Computed values

La2Te2S in P-3m1 was studied in r2SCAN, where its theoretical E_g equals 1.5 eV.